First-principles data

Po3Se2S4 in P1 by rVV10 → Hill shear modulus 16.94 GPa, Young's modulus (Voigt–Reuss–Hill average) 43.19 GPa, ω_max(Γ) of the simulation cell 365.5 cm-1, mixing energy relative to PoSe2 and PoS2 in the C2/m structure 6.004 meV/atom, polycrystalline Poisson's ratio ν (Hill average) 0.275, isotropic aggregate V_P 3.014 km s⁻¹
Cd1 Hg1 Te5 Zn3 in No. 160 by PET-OMAD-S (machine-learned potential) → Hill shear modulus 17.60 GPa, Young's modulus (Voigt–Reuss–Hill average) 46.62 GPa, C11 67.62 GPa, C12 34.16 GPa, C13 28.14 GPa, C33 83.01 GPa
Pb4SSe2Te in P2/m by GFN1-xTB (tight binding) → Hill shear modulus 48.67 GPa, Young's modulus (Voigt–Reuss–Hill average) 125.7 GPa, polycrystalline Poisson's ratio ν (Hill average) 0.291, isotropic aggregate V_P 4.274 km s⁻¹, transverse elastic wave velocity in the polycrystal 2.321 km s⁻¹, Debye temperature (elastic) 259.1 K
Cl4 K1 Pd1 Rb1 in No. 47 by AM05 → Hill shear modulus 8.03 GPa, Young's modulus (Voigt–Reuss–Hill average) 20.10 GPa, ω_max(Γ) of the simulation cell 327.0 cm-1, polycrystalline Poisson's ratio ν (Hill average) 0.251, isotropic aggregate V_P 2.930 km s⁻¹, transverse elastic wave velocity in the polycrystal 1.689 km s⁻¹
Cd1 K1 Li1 O2 in No. 156 by MACE-MPA-0 (machine-learned potential) → Hill shear modulus 26.52 GPa, Young's modulus (Voigt–Reuss–Hill average) 67.86 GPa, C11 81.56 GPa, C12 27.88 GPa, C13 35.86 GPa, C33 104.7 GPa
In2 O7 Ti2 in No. 12 by SevenNet-0 (machine-learned potential) → Hill shear modulus 37.23 GPa, Young's modulus (Voigt–Reuss–Hill average) 101.3 GPa, polycrystalline Poisson's ratio ν (Hill average) 0.361, isotropic aggregate V_P 6.056 km s⁻¹, transverse elastic wave velocity in the polycrystal 2.828 km s⁻¹, Debye temperature (elastic) 391.6 K
Mg1 Ta1 Ti2 in No. 65 by PET-MAD-S 1.6 (machine-learned potential) (remark: doubtful: it relaxed to a cell whose proportions differ from the given one's by over 8%) → Hill shear modulus 40.30 GPa, Young's modulus (Voigt–Reuss–Hill average) 105.1 GPa, polycrystalline Poisson's ratio ν (Hill average) 0.304, isotropic aggregate V_P 4.631 km s⁻¹, transverse elastic wave velocity in the polycrystal 2.456 km s⁻¹, Debye temperature (elastic) 307.9 K
Ag1 Ga1 Mg2 Se4 in No. 121 by PET-OMat-S (machine-learned potential) → Hill shear modulus 15.55 GPa, Young's modulus (Voigt–Reuss–Hill average) 41.98 GPa, C11 60.18 GPa, C12 39.93 GPa, C13 40.56 GPa, C33 56.41 GPa
La1 Sc3 in No. 187 by SevenNet-l3i5 (machine-learned potential) → Hill shear modulus 14.22 GPa, Young's modulus (Voigt–Reuss–Hill average) 37.99 GPa, C11 53.82 GPa, C12 26.61 GPa, C13 28.22 GPa, C33 79.38 GPa
Al2 Cu1 Ir1 in No. 123 by PET-OMAD-S (machine-learned potential) → Hill shear modulus 72.04 GPa, Young's modulus (Voigt–Reuss–Hill average) 189.3 GPa, polycrystalline Poisson's ratio ν (Hill average) 0.314, isotropic aggregate V_P 5.206 km s⁻¹, transverse elastic wave velocity in the polycrystal 2.713 km s⁻¹, Debye temperature (elastic) 383.0 K
Bi1 Cs1 Se1 Te1 in No. 160 by PBEsol → Hill shear modulus 16.43 GPa, Young's modulus (Voigt–Reuss–Hill average) 41.78 GPa, C11 52.41 GPa, C12 14.92 GPa, C13 21.61 GPa
Ca1 La1 N1 O1 in No. 160 by PET-OMat-S (machine-learned potential) → Hill shear modulus 55.07 GPa, Young's modulus (Voigt–Reuss–Hill average) 139.5 GPa, C11 186.8 GPa, C12 66.53 GPa, C13 53.06 GPa, C33 177.6 GPa
copper selenophosphate in No. 215 by PET-OMat-S (machine-learned potential) → Hill shear modulus 27.74 GPa, Young's modulus (Voigt–Reuss–Hill average) 72.86 GPa, C11 89.26 GPa, C12 52.98 GPa, C44 36.87 GPa, polycrystalline Poisson's ratio ν (Hill average) 0.313
Ca2PdRh in Fm-3m by PET-OMat-S (machine-learned potential) → Hill shear modulus 19.58 GPa, Young's modulus (Voigt–Reuss–Hill average) 53.06 GPa, C11 74.83 GPa, C12 54.04 GPa, C44 29.87 GPa, polycrystalline Poisson's ratio ν (Hill average) 0.355
Cs2 Hg3 Pb2 S8 in No. 2 by MACE-MPA-0 (machine-learned potential) → Hill shear modulus 6.16 GPa, Young's modulus (Voigt–Reuss–Hill average) 16.14 GPa, polycrystalline Poisson's ratio ν (Hill average) 0.310, isotropic aggregate V_P 2.062 km s⁻¹, transverse elastic wave velocity in the polycrystal 1.082 km s⁻¹, Debye temperature (elastic) 113.0 K
Al3 Ga5 P8 in No. 156 by GFN1-xTB (tight binding) → Hill shear modulus 37.36 GPa, Young's modulus (Voigt–Reuss–Hill average) 94.92 GPa, C11 123.6 GPa, C12 47.23 GPa, C13 33.21 GPa, C33 145.3 GPa
YZrNi4Al2 in P-6m2 by PET-OMat-S (machine-learned potential) → Hill shear modulus 51.90 GPa, Young's modulus (Voigt–Reuss–Hill average) 135.6 GPa, C11 204.7 GPa, C12 94.66 GPa, C13 72.92 GPa, C33 170.7 GPa
Pb5 Se4 Te1 in No. 12 by LDA → Hill shear modulus 33.39 GPa, Young's modulus (Voigt–Reuss–Hill average) 83.65 GPa, polycrystalline Poisson's ratio ν (Hill average) 0.253, isotropic aggregate V_P 3.392 km s⁻¹, transverse elastic wave velocity in the polycrystal 1.951 km s⁻¹, Debye temperature (elastic) 212.4 K
LiVOsSn in F-43m by PET-MAD-S 1.6 (machine-learned potential) → Hill shear modulus 30.96 GPa, Young's modulus (Voigt–Reuss–Hill average) 87.34 GPa, C11 201.6 GPa, C12 142.8 GPa, C44 32.06 GPa, polycrystalline Poisson's ratio ν (Hill average) 0.410
MgTi5Al2 in Cmmm by EAM (force field) → Hill shear modulus 19.59 GPa, Young's modulus (Voigt–Reuss–Hill average) 54.25 GPa, ω_max(Γ) of the simulation cell 335.6 cm-1, mixing energy relative to Ti3Al and Mg3Al in the I4/mmm structure 41.19 meV/atom, polycrystalline Poisson's ratio ν (Hill average) 0.385, isotropic aggregate V_P 5.419 km s⁻¹
K2 Li2 Se1 Te1 in No. 99 by PET-OMat-S (machine-learned potential) → Hill shear modulus 13.58 GPa, Young's modulus (Voigt–Reuss–Hill average) 33.52 GPa, C11 43.01 GPa, C12 8.45 GPa, C13 13.63 GPa, C33 32.59 GPa
Fe2 Pd3 Zn1 in No. 123 by SevenNet-l3i5 (machine-learned potential) → Hill shear modulus 54.90 GPa, Young's modulus (Voigt–Reuss–Hill average) 153.0 GPa, C11 316.8 GPa, C12 175.0 GPa, C13 213.3 GPa, C33 335.3 GPa
Hf4AlP in I422 by SevenNet-0 (machine-learned potential) → Hill shear modulus 48.56 GPa, Young's modulus (Voigt–Reuss–Hill average) 129.3 GPa, C11 196.4 GPa, C12 97.66 GPa, C13 97.73 GPa, C33 175.6 GPa
Al1 Au1 Ni1 Zr1 in No. 164 by EAM (force field) → Hill shear modulus 11.55 GPa, Young's modulus (Voigt–Reuss–Hill average) 33.48 GPa, C11 114.8 GPa, C12 108.8 GPa, C13 92.65 GPa, C33 171.7 GPa
Ce1 I1 N1 in No. 129 by MACE-MPA-0+D3(BJ) (machine-learned potential) → Hill shear modulus 26.53 GPa, Young's modulus (Voigt–Reuss–Hill average) 63.82 GPa, C11 116.1 GPa, C12 23.31 GPa, C13 12.18 GPa, C33 39.57 GPa
Co7 Mn1 in No. 225 by MEAM (force field) → Hill shear modulus 80.26 GPa, Young's modulus (Voigt–Reuss–Hill average) 211.5 GPa, C11 271.3 GPa, C12 153.9 GPa, C44 98.99 GPa, polycrystalline Poisson's ratio ν (Hill average) 0.317
Au3 Fr1 S2 in No. 164 by PET-MAD-S 1.6 (machine-learned potential) → Hill shear modulus 5.66 GPa, Young's modulus (Voigt–Reuss–Hill average) 14.56 GPa, C11 24.42 GPa, C12 11.29 GPa, C13 7.52 GPa, C33 11.06 GPa
Al1 B4 N5 in No. 119 by PET-OMAD-S (machine-learned potential) → Hill shear modulus 234.2 GPa, Young's modulus (Voigt–Reuss–Hill average) 563.2 GPa, C11 715.2 GPa, C12 46.83 GPa, C13 171.4 GPa, C33 633.0 GPa
Cu1 In1 Zr1 in No. 194 by PET-OMAD-S (machine-learned potential) → Hill shear modulus 33.17 GPa, Young's modulus (Voigt–Reuss–Hill average) 90.49 GPa, C11 160.4 GPa, C12 124.4 GPa, C13 56.38 GPa, C33 203.1 GPa
Al3 N1 P2 in No. 115 by PET-MAD-S 1.6 (machine-learned potential) → Hill shear modulus 66.62 GPa, Young's modulus (Voigt–Reuss–Hill average) 167.2 GPa, C11 209.5 GPa, C12 57.77 GPa, C13 84.55 GPa, C33 153.8 GPa
Cu4 In1 Sr1 in No. 216 by SevenNet-0 (machine-learned potential) → Hill shear modulus 16.31 GPa, Young's modulus (Voigt–Reuss–Hill average) 45.80 GPa, C11 97.11 GPa, C12 70.57 GPa, C44 18.73 GPa, polycrystalline Poisson's ratio ν (Hill average) 0.404
Ag1 Au1 Sc1 Y1 in No. 216 by PET-OMat-S (machine-learned potential) → Hill shear modulus 15.16 GPa, Young's modulus (Voigt–Reuss–Hill average) 42.72 GPa, C11 89.87 GPa, C12 71.95 GPa, C44 21.57 GPa, polycrystalline Poisson's ratio ν (Hill average) 0.409